DFT (PBEsol) gives the Al$_{2}$Ge$_{2}$O$_{7}$ (001) surface (C2/c, no. 15) (slab thickness = 13.7 Å) an electron affinity of 4.51 eV. revPBE+D3(BJ) predicts that a sheet of BiSbSeTe2 (R3m) (3 layers) (remark: doubtful) has an ionization potential of 4.60 eV.